Calculated properties

## Ca4PoTe3 [Pm-3m]
PBEsol results
static dielectric constant: 12.8

## MgCdZnHgS4 [I-4]
PBEsol results
remark: doubtful
static dielectric constant: 10.6

## RbLaTl2Br6 [R3]
PBEsol results
static dielectric constant: 8.6

## Te4AsP3S2 [Cm]
r2SCAN+D3(BJ) results
remark: doubtful
static dielectric constant: 34.5

## intermetallic Cs₂Rb₂HgBi₂ [R-3m]
PBEsol results
remark: doubtful
static dielectric constant: 9.1

## copper silver aluminum oxide Cu₃AgAl₄O₈ [R-3m]
r2SCAN+D4 results
static dielectric constant: 9.4

## Cs5AuAsP [R3m]
PBEsol results
remark: doubtful
static dielectric constant: 18.0

## calcium magnesium mercury oxide Ca₂MgHg₃O₆ [C2/m]
r²SCAN results
static dielectric constant: 7.7

## NaAlSnPbO₆ [R3]
PBEsol results
remark: doubtful
static dielectric constant: 12.7

## Ca2ZnNAs [P21/m]
PBEsol results
remark: doubtful
static dielectric constant: 19.7

## ScGaO3 [R-3]
PBEsol results
static dielectric constant: 16.2

## Ga2SiO5 [Cmcm]
PBEsol results
static dielectric constant: 26.1

## B5P2AsBi2 [P1]
PBEsol results
remark: doubtful
static dielectric constant: 13.4

## BeZn₂Te₂Se [Cm]
PBEsol results
static dielectric constant: 10.5

## Ca₂GeO₄ [Fddd]
r²SCAN results
static dielectric constant: 8.7

## CaZrNb2O8 [I-4m2]
PBEsol results
static dielectric constant: 16.5

## strontium calcium yttrium oxide SrCaY₄O₈ [F-43m]
PBEsol results
static dielectric constant: 13.6

## HfGeO4 [I41/amd]
PBEsol results
static dielectric constant: 13.8

## Mg₄In₂AsPN₈ [Pm]
PBEsol results
static dielectric constant: 9.7

## SrGeSe₃ [C2/m]
PBEsol results
remark: doubtful
static dielectric constant: 13.8

## CsNaPo [P4/nmm]
PBEsol results
static dielectric constant: 9.2

## BeZn3Te3S [R3m]
PBEsol results
static dielectric constant: 10.7

## Lu4SO7 [Cm]
PBEsol results
static dielectric constant: 14.4

## Rb₂CaZn₂Se₃S [Cm]
PBEsol results
static dielectric constant: 10.4

## Sn₄S₇O [R3m]
PBEsol results
remark: doubtful
static dielectric constant: 13.3

## sodium lithium oxide Na₃LiO₄ [Cm]
PBEsol results
static dielectric constant: 6.1

## Lu₃Te₂SeH₃ [R32]
PBEsol results
static dielectric constant: 16.6

## ZnIn₂SeS₃ [Cm]
PBEsol results
remark: doubtful
static dielectric constant: 10.7

## RbKAu2S2 [Amm2]
PBEsol results
static dielectric constant: 9.8

## ScIn4N5 [I4/m]
PBEsol results
remark: doubtful
static dielectric constant: 44.0

## NaLiScSbS₄ [P2/m]
PBEsol results
static dielectric constant: 45.0

## barium selenide BaSe₂ [C2/c]
PBEsol results
remark: doubtful
static dielectric constant: 15.4